Computed values

4H-silicon carbide [P63mc, no. 186], interstitial tantalum atom (Ta_i), 4H polytype, +3 charge state, free-carrier scattering neglected, directionally averaged by PBEsol (partly with r2SCAN force constants) + T-matrix and Boltzmann transport (remark: the same calculation in r2SCAN missed its lab check on dopants that give free carriers; the defect's scattering is probably a little low; from a small supercell, whose images affect the defect strongly) -> κL at 300 K with 1 × 10¹⁷ defects/cm³ 417 W/m-K, lattice thermal conductivity at 300 K for a defect concentration of 1 × 10¹⁸ cm⁻³ 366 W/m-K, kL (300 K, defect conc. 1e19 cm⁻³) 240 W/m-K, κ_latt(300 K) at a defect concentration of 1×10²⁰ cm⁻³ 92.8 W/m-K